Calculated properties

* bare ruthenium(0001), reaction HfCp(NMe2)3 → Hf(C5H5)(NMe2)2* + NMe2* (HfCp(NMe2)3 = (cyclopentadienyl)tris(dimethylamido)hafnium) at a full inhibitor layer of 1,2,4-triazole (bound by triazole → C2H3N3*; 3.8 per nm²), less one molecule per cell,, 1.57 nm² surface unit cell: rev-vdW-DF2//r2SCAN+rVV10 (remark: not checked against measurements) reaction energy from the separated reactants to the adsorbed products -0.67 eV
* SiHF(ads) → SiF(ads) + H(ads) on the Mo(321) surface: rev-vdW-DF2 (remark: not checked against measurements) reaction energy for separately adsorbed reactants and products -0.48 eV